Computed values

antimony selenide iodide (P3m1) by r2SCAN -> static dielectric constant 41.5
BIBO (P2/c) by r2SCAN -> static dielectric constant 14.7; vs experiment: BiB3O6 (α, C2): static permittivity = 12 (single crystal, 298 K, eps11 component, constant stress, impedance method)
ZnPtS2 (P42/mmc) by r2SCAN -> static dielectric constant 9.7
Na3Sc(BO3)2 (P-3) by r2SCAN -> static dielectric constant 8.9
moly disulfide (P6₃/mmc) by LDA -> static dielectric constant 12.9; vs experiment: static permittivity = 15.4 (2H, in the basal plane, infrared reflectivity)
Pb₂RaCl₆ (Immm) by r2SCAN+rVV10 -> static dielectric constant 25.5
stannous iodide (Pnma) by r2SCAN+rVV10 -> static dielectric constant 24.2
MoP₂H (R-3m) by r2SCAN+rVV10 -> static dielectric constant 17.6